Computed values

tetragonal europium vanadium selenide (EuVSe4) (I41/amd, No. 141) by GGA-PBEsol => E_f -0.88 eV/atom